First-principles data

Task: estimate the DD-PBE0 on HSE06 geometries result for Cl on O's site next to a vacancy of Al in α-Al2O3 in R-3c (charge +1, spin 1/2, about C1 symmetry, nucleus: Al with 6 O at 1.82 to 2.01 Å, 1.88 Å from the atom with the most spin) (remark: the ground state is unsure).
Answer: quadrupole coupling constant C<sub>Q</sub>(²⁷Al) -2.80 MHz and spin-up minus spin-down electron count in the atom's Voronoi cell -0.002 electrons

Q: What does HSE give for Cl substituting for N (ClN) in wurtzite AlN in #186 (charge +1, spin 1/2, about Cs symmetry, nucleus: Al with 4 N at 1.86 to 1.90 Å, 4.91 Å from the atom with the most spin, mean of 2 alike)?
A: The quadrupole coupling constant C<sub>Q</sub>(²⁷Al) is 2.51 MHz, the η<sub>Q</sub> is 0.82, the spin-up minus spin-down electron count in the atom's Voronoi cell is 0.010 electrons, the s-projected spin magnetization within the atom's PAW sphere is 0.004 electrons, the PAW-sphere p spin population of the atom is 0.003 electrons and the d-orbital spin population in the atom's PAW sphere is 0.001 electrons.